cubic CdS (F-43m), +2% uniaxial strain parallel to [110] by SOGGA11-X => calculated minimum direct energy gap 3.807 eV; vs experiment: unstrained CdS (sphalerite, F-43m): band gap 2.42 eV (298 K)
LiSbTe2 (P4mm) by r2SCAN (remark: doubtful: the gap is so narrow that the bands may be crossed or inverted) => calculated minimum direct energy gap 0.162 eV
ordered Sc0.6Al0.4N (Immm) by HSE06 => calculated minimum direct energy gap 2.255 eV
In5AlP5As (P3m1) by r2SCANh => calculated minimum direct energy gap 1.426 eV
BeMg3Te3S (Cm) by B3LYP => calculated minimum direct energy gap 3.399 eV
AgPbTeF (P4/nmm), under an applied pressure of 6 GPa by MGGAC => calculated minimum direct energy gap 2.185 eV
Sr3PbO4 (Amm2), (100) biaxial strain, ε∥ = +4.5%, ε⊥ = 0 by PBEsol => calculated minimum direct energy gap 2.023 eV
AuAsO2 (P2_1/m), (001) in-plane biaxial strain of -1.6% by HSE06 => calculated minimum direct energy gap 2.737 eV